Q: What does RPBE on rescaled r2SCAN geometries give for B trapped at a vacancy in Rh (Fm-3m) (B next to 5 Rh, including the vacancy's formation, B taken from α-rhombohedral B) (remark: not checked against measurements)?
A: The dissolution energy neglecting zero-point vibrations is 0.96 eV.

Task: estimate the r2SCAN+rVV10 on r2SCAN geometries result for Mo interstitial in hydrogenated amorphous silicon nitride (a-SiN:H, 20 at.% H) (+3 charge state, Fermi level at the middle of the gap, averaged over supercells using the most stable site in each) (remark: not checked against measurements; the glass is a bond-switching model; the guest binds to a flaw of the glass in some cells).
Answer: E_sol vs. bulk Mo 5.61 eV and solution energy relative to a free Mo atom -0.38 eV

Task: estimate the PBEsol on r2SCAN geometries result for Li(Al) in copper dialuminide (I4/mcm) (remark: not checked against measurements).
Answer: E_sol(Li), μ_Li = E_bulk(Li), μ_Al = E_bulk(Al) 0.14 eV

Task: estimate the DD-PBE0 on r2SCAN geometries result for an extra sodium atom in compacted amorphous SiO2 (+1 charge state, Fermi level at the middle of the gap, averaged over supercells using the most stable site in each) (remark: not checked against measurements; the glass is a bond-switching model).
Answer: solution energy relative to a free Na atom -3.36 eV